DFT results

crystal	symmetry	system	theory	remark	result
silver cadmium aluminum telluride AgCd₂AlTe₄	I4̄2m, No. 121	external pressure of 4.5 GPa	r²SCAN	-	calculated smallest direct gap 1.708 eV
BaPtTeO6	P312	-	PBEsol	-	lowest optical phonon at the zone centre (negative if imaginary) 90.00 cm⁻¹; mean electronic relative permittivity 4.449; long-wavelength refractive index (mean over directions) 2.109; birefringence (extraordinary less ordinary index) -0.383
Pd-Au-Pt-Sn compound PdAuPtSn₂	P3m1, No. 156	using the PdAuNiSn₂ cell parameters	PBEsol	-	density of states within about 0.2 eV of the Fermi level 0.355 states/eV per atom
antifluorite lithium oxide	-	-	PBEsol+D3(BJ)	-	lowest optical phonon at the zone centre (negative if imaginary) 495.6 cm⁻¹
Be2SnSiAs4	I-4	+1.6% biaxial strain in the (110) plane	HSE06	-	lowest optical phonon at the zone centre (negative if imaginary) 102.4 cm⁻¹
Zn2SnSe4	I-4	-	OFR2	-	volume 24.8 Å³/atom
rock-salt RaSe	Fm-3m	-	GAM	-	static dielectric constant 14.9
Ta-Pd compound TaPd₅	P2/m, No. 10	-	vdW-DF-cx	-	density of states within about 0.4 eV of the Fermi level 0.518 states/eV per atom
wurtzite-derived Mg2SbN3	Cmc21	-0.8% uniaxial strain along [001]	r²SCAN	-	volume 13.4 Å³/atom
Cd₂MgSeTe₂	Imm2, No. 44	-	r²SCAN-L	-	mean electron effective mass 0.13 m_e
cadmium aluminum selenide Cd₃Al₂Se₆	R3, No. 146	-	SevenNet-0 (machine-learned potential)	-	formation energy -0.71 eV/atom
In₂Sb₂S₃Te₃	R3̄m, No. 166	-	rVV10	-	calculated band gap 0.00 eV
hafnium titanium selenide Hf₂TiSe₆	P3̄m1, No. 164	-	vdW-DF-cx	-	density of states within about 0.2 eV of the Fermi level 0.171 states/eV per atom
Sr-La-Zn compound SrLa₂Zn₃	P4/mmm, No. 123	-	r²SCAN+SOC	-	density of states within about 0.2 eV of the Fermi level 0.758 states/eV per atom
TiMoRu3Ni3	P4mm	-	r²SCAN	doubtful: the k-mesh, or the interpolation on it, may be too coarse	electron-phonon coupling constant λ 0.385
ordered GaSe₀.₅S₀.₅	P1, No. 1	-	MS0	doubtful: it includes the strain energy of another functional's geometry	energy of mixing from GaS and GaSe in the R-3m structure 3.678 meV/atom